Calculated properties

Q: What does r²SCAN give for Cu$_2$Rh$_2$La$_3$Ge$_4$ (Immm)?
A: The PDOS(E$_F$) of lanthanum 5d orbitals per eV per atom of La is 0.96, the PDOS(E$_F$) of lanthanum 4f orbitals per eV per atom of La is 0.078, the PDOS(E$_F$) of rhodium 4d orbitals per eV per atom of Rh is 0.45, the PDOS(E$_F$) of copper 3d orbitals per eV per atom of Cu is 0.11, the PDOS(E$_F$) of germanium 4s orbitals per eV per atom of Ge is 0.028 and the PDOS(E$_F$) of germanium 4p orbitals per eV per atom of Ge is 0.29.

Task: estimate the r²SCAN result for LaAuZn4 (Cmcm).
Answer: density of states at the Fermi level 0.55 per eV per atom

Task: estimate the r²SCAN+rVV10 result for Ta4MoS10 (Cm).
Answer: C$_{11}$ 146 GPa, C$_{12}$ 53.1 GPa, C$_{13}$ 40.8 GPa, C$_{22}$ 215 GPa, C$_{23}$ 15.9 GPa and C$_{33}$ 52.1 GPa

Task: estimate the r²SCAN result for AgPd$_3$Ba$_2$ (R$\bar{3}$m).
Answer: Pd quadrupolar coupling magnitude 195 MHz, highest Pd NQR frequency 57.0 MHz, silver electric field gradient (V$_{zz}$) -14.9 ×10²¹ V/m² and asymmetry parameter η of the Ag EFG tensor 0.00

Task: estimate the r²SCAN result for SrAlP$_2$O$_8$ (P$\bar{3}$m1).
Answer: Al quadrupolar coupling magnitude 0.273 MHz, highest Al NQR frequency 0.082 MHz, phosphorus electric field gradient (V$_{zz}$) -1.45 ×10²¹ V/m² and asymmetry parameter η of the P EFG tensor 0.00

Q: What does r²SCAN+rVV10 give for MgTe (R3m)?
A: The m$_h$* (ab plane) is 1.5 m0 and the hole effective mass along the c axis is 1.2 m0.

Q: What does r²SCAN+rVV10 give for Cs$_5$AsS$_4$Cl$_2$ (Amm2)?
A: The electron band mass is 1.60 m0.

Q: What does r²SCAN give for Pu$_4$LiF$_{10}$ (P$\bar{1}$)?
A: The computed band gap including spin-orbit coupling is 0.00 eV.